Calculated properties

Formula	Symmetry	System	Method	Remark	Result
a-HfO2 (6.7 F/nm²)	-	surface O atom (bonded to H and 3 Hf; 3.3 Å below the adsorbate-free surface's top heavy atom) beside reacted HBr (split into Br (on Hf) and H (on O)), coverage = 0.84/nm2	r2SCAN on r2SCAN+rVV10 geometries	one small patch, and a learned potential made the glass; the surface is metastable, as it has a lower form; other products may be lower	O Bader charge (ground state) -1.38 e; O Bader charge (core-hole state, incl. hole charge) -0.88 e
InN (000-1) surface, 2×2, In adatoms, otherwise adsorbate-free	-	reaction N2H4(g) → NH2* + NH2* (dissociative adsorption; NH2 goes to the In adatom and NH2 to the N rest atom) at an adatom and the nearest rest atom (bare In and bare N), 1.30 nm² surface cell	r2SCAN+rVV10	-	TS distance between the N and In atoms that become bonded 2.18 Å; R(N-N) in the transition-state geometry, new bond 2.22 Å; TS bond length of the N–N bond that is cleaved 1.90 Å; lower bound on the imaginary frequency of the transition state 422 cm^-1
AlN	P63mc	cleavage along a (10-10) plane decorated with Fe interstitials, wurtzite phase, Fe areal density 1.62 nm⁻², i.e. 1 per 4 in-plane primitive cells, no net charge, cleavage between atomic layers separated by 1.79 Å, mixed Al/N termination on each side	DFT-r2SCAN	not checked against measurements	rigid ΔW_sep per Fe atom (doped minus pure crystal) -3.37 eV; σ_max of the rigid traction–separation curve 37.0 GPa; relative change in peak traction with respect to the pure crystal -17.0 %
α-cristobalite SiO2(101) with 4.9 NH2 per nm²	-	etch step (*O)2Si(OH)2 + H2O(g) + H2O(g) → (*O)Si(OH)3 + *OH + H2O(g) (H2O breaking the Si-O back bond, with a second H2O as the proton's relay; once the site has reacted with 1 H2O), 1.63 nm² cell	rev-vdW-DF2//r2SCAN+rVV10	not checked against measurements; a better way to the gas may need less; the surface is metastable, as it has a lower form	E_des of the gaseous product 0.72 eV
gaseous AlH2(AsH3)	-	name: (arsine)dihydridoaluminium	binary-encounter-Bethe (BEB) theory on G0W0 levels//ωB97X-D3(BJ)	not checked against measurements	Maxwell-averaged electron ionisation rate coefficient ⟨σv⟩ at T_e = 2 eV 1.1e-15 m³/s; Maxwell-averaged electron ionisation rate coefficient ⟨σv⟩ at T_e = 3 eV 5.7e-15 m³/s; Maxwell-averaged electron ionisation rate coefficient ⟨σv⟩ at T_e = 5 eV 2.6e-14 m³/s; Maxwell-averaged electron ionisation rate coefficient ⟨σv⟩ at T_e = 10 eV 1e-13 m³/s
BCl(OCH3)2 + CH3OH → B(OCH3)3 + HCl (gas-phase protonolysis)	-	-	ωB97M-V//ωB97X-D3(BJ)	-	Eckart transmission coefficient for the highest-energy transition state at 100 °C 1.1; Eckart transmission coefficient for the highest-energy transition state at 200 °C 1; Eckart transmission coefficient for the highest-energy transition state at 300 °C 1; Eckart transmission coefficient for the highest-energy transition state at 400 °C 1
wurtzite GaN	-	pair made of a N vacancy and S on the N site, charge 0, Cs symmetry, atom: the defect's S, with 4 Ga as neighbours	DFT-r2SCAN	the structure may be metastable in r2SCAN	largest principal self-force constant with all other atoms frozen 15.2 eV/Å²; on-site IFC (intermediate axis, other atoms fixed) 14.6 eV/Å²; smallest eigenvalue of the on-site force-constant matrix with all other atoms held fixed 12.8 eV/Å²
intact Al-O bond near the interface of amorphous Al2O3 on single-layer WSe2	-	1.8 Å into the amorphous Al2O3 from interface 1, total charge 0, reaction: among the atoms of Al-O + H2, a step that breaks Al-O and H-H and forms Al-H, Al-O and O-H	HISS	one path at one site in one model; a more direct path may be much lower; an end point may not be fully relaxed; the path dips below its end; not checked against measurements	energy of the transition state relative to the final state 0.88 eV
monoclinic ZrO2	P21/c	Tc on the Zr site, net magnetization 2 μB (q = -3), 1 μB (q = -4), metastable geometry for q = -3	DFT-HSE06	one charge is never the lowest (negative U); one vibration describes it poorly; the host also self-traps holes; such values missed their lab check	emission linewidth at 0 K for hole capture by the -4 charge state 0.40 eV
Ga-Zn-O in the amorphous phase (Ga:Zn at. ratio 1:2)	-	Zn atom (with a share of the trapped electrons; neighbours O at 1.88 and 2.01 Å; nearest metal Ga at 2.34 Å; 1.53 Å from the defect) at an O vacancy (charge 0; the missing O was bonded to 2 Ga and 1 Zn; nearest metals Zn at 1.5 Å, Ga at 1.9 Å, Ga at 2.4 Å, Ga at 2.9 Å and Zn at 3.2 Å)	DFT-r2SCAN	a learned potential made the glass; includes a lasting rearrangement of the glass	gain ΔN_s in sphere-integrated s-state occupation, referenced to the same atom in the defect-free system 0.12
Si2Cl6* dissociation to 2 SiCl3* on Mo3Si(110) (Si-terminated) with a preadsorbed N(CH3)2 coverage of 3.0 nm⁻²	-	surface cell area 1.35 nm²	RPBE//rev-vdW-DF2	the layer rearranges into a higher form than its reference, and a lower one may exist; no saddle was found on the path	energy of the highest point on the proposed path relative to the gas-phase reactant 3.51 eV
interstitial H near the interface of ZrO2/SiO2 on Si(001)	-	depth 0.7 Å in the amorphous SiO2, from interface 2 (the first interface between SiO2 and ZrO2), 1 O neighbours in charge state +1, 1 Zr in charge state -1	DFT-HSE06	one site in one model; its depth differs with its charge; this method missed its lab check; includes rebonding	ΔQ = (Σ m_i ΔR_i²)^½ between charge states +1 and -1 9.0 amu^½ Å
Cu	Fm-3m	substitutional Mn-Mn pair on Cu sites, periodic simulation cell of 108 sites	DFT-r2SCAN	not checked against measurements; only an order of magnitude, with no vibrational entropy	common logarithm of the equilibrium pair formation constant at 100 °C (pairs over the product of unbound solutes, each normalised per host atom, at infinite dilution) 1.5; common logarithm of the equilibrium pair formation constant at 400 °C (pairs over the product of unbound solutes, each normalised per host atom, at infinite dilution) 1.3
one Bi adatom at the triangular-microfaceted B step of the Rh(111) surface	-	-	DFT-PBEsol	the same calculation in r2SCAN+rVV10 missed its lab check on metal adatoms	adsorption energy at the base of the step, with respect to an isolated atom (negative means binding) -5.356 eV
HfZrO4	Pc	pair made of a H interstitial defect and Ta on the Hf site, polar orthorhombic phase, Hf and Zr in alternate (001) planes, charge +1, spin 1/2, about C1 symmetry, nucleus: H with 1 O at 0.98 Å, 1 Zr at 2.42 Å and 1 Hf at 2.44 Å, part of the defect, 2.74 Å from the atom with the most spin	DD-PBE0 on HSE06 geometries	this charge is never the stable one	isotropic component of the ¹H hyperfine tensor 2.66 MHz; ¹H anisotropic hyperfine constant b (A∥ = a + 2b) 4.73 MHz; atomic spin population (Voronoi partitioning) 0.021 electrons
(100)-oriented silicon with 13.5 × 10¹⁴ fluorine atoms/cm² added to its bare p(2×2) asymmetric-dimer surface	-	one impact of a neutral 25 eV He atom, straight down the normal, aimed 0.72 Å off the F atom sitting 1.0 Å above the top and 1.81 Å off the Si atom sitting 0.2 Å below the top, slab at 0 K	DFT-r2SCAN	not checked against measurements; one trajectory, not a mean; too near zero to tell its sign	total-energy difference, final state (relaxed slab, departed species at rest) minus initial state (undisturbed slab, free projectile) 0.17 eV
reaction Ni(CH3CH(CH2)CH3)Cl* → Ni(CH3C(CH2)CH3)Cl* + H* on Al-terminated NiAl(100)	-	-	optB88-vdW//rev-vdW-DF2	the same calculation in rev-vdW-DF2 missed its lab check; the barrier may be too low, as DFT didn't follow the whole path	forward activation barrier from the adsorbed reactant 0.40 eV
amorphous Ga-Zn oxide (Ga:Zn = 5:1)	-	Ga atom (bonded to 5 O; 3.79 Å from the defect) at interstitial H (charge +1; as a hydroxyl; nearest metals Ga at 2.4 Å, Zn at 2.6 Å, Ga at 2.6 Å, Zn at 3.1 Å and Ga at 3.1 Å)	DFT-r2SCAN	such values missed their lab check; a learned potential made the glass; includes a lasting rearrangement of the glass	quadrupole interaction constant C_Q of the ⁷¹Ga nucleus 7.1 MHz; η_Q 0.04
gas-phase ion-pair formation e⁻ + GeHEt3 → GeEt3⁺ + H⁻ + e⁻	-	-	CCSD(T)//ωB97X-D3(BJ)	not checked against measurements	minimum energy thermochemically required for the reaction at 0 K 9.05 eV
MgZnO2	Pmc21	B interstitial defect, chemically ordered alloy	r2SCAN with HSE06 band edges	a lower state may be missing	q_max (stable charge states) 3 e; q_min (lowest stable charge state) 0.00 e
reaction SiH2I2* → SiH2I* + I* on Si-terminated MnP-type RhSi(011) (axes b < a < c) precovered with 10.1 F per nm²	-	surface cell area 1.58 nm²	harmonic transition-state theory on RPBE//rev-vdW-DF2	the surface itself rearranges; the layer rearranges into a lower form than its reference; the layer has a lower arrangement that the search missed; the barrier may be too high, as the path starts above the reactants' lowest state; counts from the reactant's rearranged layer; the top may be too high, as its layer is in a higher form than the reactant's; may include a further rebuilding of the surface	lg(k_fwd/s⁻¹) at 200 °C -32.6; lg(k_fwd/s⁻¹) at 300 °C -24.9; lg(k_fwd/s⁻¹) at 400 °C -19.4
reaction Co(acac)3* → Co(CH3C(O)CHC(CH2)O)(acac)2* + H* on Si-terminated CoSi2(111) precovered with 6.1 H per nm²	-	1.49 nm² cell, acac: acetylacetonate	optB88-vdW//rev-vdW-DF2	the same calculation in rev-vdW-DF2 missed its lab check on clean surfaces' barriers	forward activation barrier from the adsorbed reactant 0.88 eV
the aqueous conversion of [NbOBr(OH)2(H2O)2] (distorted octahedral, singlet) to [NbOBr(OH)2(H2O)] (trigonal bipyramidal, singlet)	-	balanced by liquid water	LC-ωPBE-D3(BJ)/SMD//B3LYP-D4 with no outer waters	not checked against measurements	standard-state Gibbs free energy change (25 °C) 13.0 kJ mol⁻¹
InGaZnO4	-	oxygen recoil atom, layered, Ga/Zn-ordered structure, axes b < a < c, bonded to 3 In and 1 Zn, 182-atom cell at 0 K, kicked along [-0.12 -1 0.98], 48° from pointing at a bonded neighbour, on a line that passes 0.6 Å from the Ga atom 4.5 Å ahead, one trajectory after a recoil of 15.7 eV	DFT-r2SCAN	not checked against measurements; may be off, as a trajectory didn't conserve energy well	excess potential energy ΔE_pot over the pristine lattice at the trajectory's highest-energy snapshot 11.87 eV